DFT results

| compound | symmetry | case | theory | density of states within about 0.4 eV of the Fermi level [states/eV per atom] |
|---|---|---|---|---|
| CoCuSi4 | R-3m, #166 | Fe on the Co site, 1 in 4 | DFT-LDA | 0.294 |